- OH-terminated α-quartz SiO2(0001) (geminal silanols, 9.7 OH/nm²), etch step (*O)2SiF(OH) + HF(g) + H2O(g) → (*O)2SiF2 + H2O(g) + H2O(g) (HF replacing OH, with H2O as the proton's relay), computational cell spanning 1.44 nm² in the surface plane: r2SCAN+rVV10 (remark: this method missed its lab check on barriers) activation barrier (from the adsorbed state) 0.82 eV, transition-state energy (relative to the separated reactants) -0.30 eV, reverse barrier (from the adsorbed products) 0.80 eV, overall barrier (largest rise from any state to a later one, desorption included) 1.21 eV